First-principles data

crystal; case; functional; remark; result
V_O defect in amorphous In-Ga-Zn oxide, In/Ga/Zn = 1/3/2; 168-atom sample no. 8; HISS + transition-state theory with r2SCAN prefactors; "a learned potential made the glass; not checked against measurements"; "log10 of the defect's diffusivity in cm²/s (charge +2, at 100 °C) -23.9; log10 of the defect's diffusivity in cm²/s (charge +2, at 200 °C) -19.0; log10 of the defect's diffusivity in cm²/s (charge +2, at 300 °C) -15.8; log10 of the defect's diffusivity in cm²/s (charge +2, at 400 °C) -13.6"
low-density a-InGaZnO₄ (5.53 g/cm³) with interstitial H; 168-atom sample no. 4; DD-PBE0 + transition-state theory with r2SCAN prefactors; "a learned potential made the glass; the activation energy is too high, to judge by measurements; corrected for the glass's own relaxation"; "log10 of the defect's diffusivity in cm²/s (at 100 °C, Fermi level at the conduction band minimum, with trapping at charge -1) -23.3; log10 of the defect's diffusivity in cm²/s (at 200 °C, Fermi level at the conduction band minimum, with trapping at charge -1) -18.7; log10 of the defect's diffusivity in cm²/s (at 300 °C, Fermi level at the conduction band minimum, with trapping at charge -1) -15.6; log10 of the defect's diffusivity in cm²/s (at 400 °C, Fermi level at the conduction band minimum, with trapping at charge -1) -13.5"
H interstitial in amorphous In-Ga-Zn-O (In:Ga:Zn = 1:3:6); 154-atom sample no. 3; DD-PBE0 + transition-state theory with r2SCAN prefactors; "a learned potential made the glass; the activation energy is too high, to judge by measurements"; log10 of the defect's diffusivity in cm²/s (at 400 °C, Fermi level at the conduction band minimum, with trapping at charge -1) -10.8
V_O defect in amorphous In-Ga-Zn oxide, In/Ga/Zn = 1/4/1; mean over samples; HISS + transition-state theory with r2SCAN prefactors; "a learned potential made the glass; not checked against measurements"; "log10 of the defect's diffusivity in cm²/s (at 100 °C, Fermi level at the conduction band minimum, with trapping at charge 0) -35.8; log10 of the defect's diffusivity in cm²/s (at 200 °C, Fermi level at the conduction band minimum, with trapping at charge 0) -28.5; log10 of the defect's diffusivity in cm²/s (at 300 °C, Fermi level at the conduction band minimum, with trapping at charge 0) -23.7; log10 of the defect's diffusivity in cm²/s (at 400 °C, Fermi level at the conduction band minimum, with trapping at charge 0) -20.4"
V_O defect in amorphous In-Ga-Zn oxide, In/Ga/Zn = 3/2/1; 174-atom sample no. 3; HSE06 (relaxed in HSE06) + transition-state theory with r2SCAN prefactors; "a learned potential made the glass; not checked against measurements; corrected for the glass's own relaxation"; "log10 of the defect's diffusivity in cm²/s (charge +2, at 100 °C) -17.5; log10 of the defect's diffusivity in cm²/s (charge +2, at 200 °C) -14.3; log10 of the defect's diffusivity in cm²/s (charge +2, at 300 °C) -12.2; log10 of the defect's diffusivity in cm²/s (charge +2, at 400 °C) -10.7"
V_O defect in amorphous In-Ga-Zn oxide, In/Ga/Zn = 4/1/1; 174-atom sample no. 4; HSE06 (relaxed in HSE06) + transition-state theory with r2SCAN prefactors; "a learned potential made the glass; not checked against measurements; corrected for the glass's own relaxation"; "log10 of the defect's diffusivity in cm²/s (charge +2, at 100 °C) -21.4; log10 of the defect's diffusivity in cm²/s (charge +2, at 200 °C) -16.9; log10 of the defect's diffusivity in cm²/s (charge +2, at 300 °C) -14.0; log10 of the defect's diffusivity in cm²/s (charge +2, at 400 °C) -11.9"
interstitial hydrogen in amorphous gallium zinc oxide (Ga:Zn = 5:1); 174-atom sample no. 1; r2SCAN + transition-state theory; "a learned potential made the glass; the activation energy is too high, to judge by measurements"; "log10 of the defect's diffusivity in cm²/s (at 100 °C, Fermi level at the conduction band minimum, with trapping at charge -1) -19.4; log10 of the defect's diffusivity in cm²/s (at 200 °C, Fermi level at the conduction band minimum, with trapping at charge -1) -15.7; log10 of the defect's diffusivity in cm²/s (at 300 °C, Fermi level at the conduction band minimum, with trapping at charge -1) -13.2; log10 of the defect's diffusivity in cm²/s (at 400 °C, Fermi level at the conduction band minimum, with trapping at charge -1) -11.5"
H interstitial in amorphous In-Ga-Zn-O (In:Ga:Zn = 4:2:3); mean over samples; HISS + transition-state theory with r2SCAN prefactors; "a learned potential made the glass; the activation energy is too high, to judge by measurements"; "log10 of the defect's diffusivity in cm²/s (charge +1, at 100 °C) -21.0; log10 of the defect's diffusivity in cm²/s (charge +1, at 200 °C) -16.7; log10 of the defect's diffusivity in cm²/s (charge +1, at 300 °C) -13.9; log10 of the defect's diffusivity in cm²/s (charge +1, at 400 °C) -11.9"
oxygen vacancy in amorphous indium–zinc oxide (In:Zn atomic ratio 1:5); 150-atom sample no. 5; r2SCAN + transition-state theory; "a learned potential made the glass; not checked against measurements"; "log10 of the defect's diffusivity in cm²/s (at 100 °C, Fermi level at the conduction band minimum, with trapping at charge 0) -17.9; log10 of the defect's diffusivity in cm²/s (at 200 °C, Fermi level at the conduction band minimum, with trapping at charge 0) -14.2; log10 of the defect's diffusivity in cm²/s (at 300 °C, Fermi level at the conduction band minimum, with trapping at charge 0) -11.9; log10 of the defect's diffusivity in cm²/s (at 400 °C, Fermi level at the conduction band minimum, with trapping at charge 0) -10.2"
V_O defect in amorphous In-Ga-Zn oxide, In/Ga/Zn = 2/1/1; 171-atom sample no. 2; DD-PBE0 + transition-state theory with r2SCAN prefactors; "a learned potential made the glass; not checked against measurements; corrected for the glass's own relaxation"; "log10 of the defect's diffusivity in cm²/s (charge +2, at 100 °C) -15.7; log10 of the defect's diffusivity in cm²/s (charge +2, at 200 °C) -12.8; log10 of the defect's diffusivity in cm²/s (charge +2, at 300 °C) -11.0; log10 of the defect's diffusivity in cm²/s (charge +2, at 400 °C) -9.7"
oxygen vacancy in amorphous gallium–zinc oxide (Ga:Zn atomic ratio 1:2); 156-atom sample no. 2; HISS + transition-state theory with r2SCAN prefactors; "a learned potential made the glass; not checked against measurements; corrected for the glass's own relaxation"; "log10 of the defect's diffusivity in cm²/s (charge +2, at 100 °C) -28.6; log10 of the defect's diffusivity in cm²/s (charge +2, at 200 °C) -23.2; log10 of the defect's diffusivity in cm²/s (charge +2, at 300 °C) -19.7; log10 of the defect's diffusivity in cm²/s (charge +2, at 400 °C) -17.2"
V_O defect in amorphous In-Ga-Zn oxide, In/Ga/Zn = 3/1/2; 168-atom sample no. 6; r2SCAN + transition-state theory; "a learned potential made the glass; not checked against measurements; corrected for the glass's own relaxation; a lower path may be missing"; "log10 of the defect's diffusivity in cm²/s (charge +2, at 100 °C) -18.9; log10 of the defect's diffusivity in cm²/s (charge +2, at 200 °C) -15.0; log10 of the defect's diffusivity in cm²/s (charge +2, at 300 °C) -12.5; log10 of the defect's diffusivity in cm²/s (charge +2, at 400 °C) -10.7"